Q: What does r2SCAN+rVV10 give for a film of Ta(110) [Im$\bar{3}$m] on BAsO$_4$(100) [I$\bar{4}$]?
A: The shortest interatomic distance across the interface is 2.04 Å and the interface dipole is -1.84 eV.

Task: estimate the r2SCAN+rVV10 result for a film of Ti$_2$N(210) [P4$_2$/mnm] on MoC(10$\bar{1}$0) [P$\bar{6}$m2], coincidence cell 2.
Answer: separation work 5.30 J/m^2, shortest interatomic distance across the interface 1.95 Å and Φ(film) − Φ(substrate) -1.27 eV

Q: What does r2SCAN give for AlGaAs$_2$(110) contacted by Sb?
A: The interfacial energy is 0.665 J/m^2.

Q: What does r2SCAN+rVV10 give for a film of YSi$_2$(11$\bar{2}$0) [P6/mmm] on YGe$_3$(001) [Cmcm], coincidence cell 2?
A: The separation work is 1.71 J/m^2, the shortest interatomic distance across the interface is 2.39 Å and the Φ(film) − Φ(substrate) is -0.312 eV.